Q: What does r2SCAN give for O6Sc2U (#162)?
A: The high-frequency dielectric constant ε_∞ (r2SCAN) is 5.32.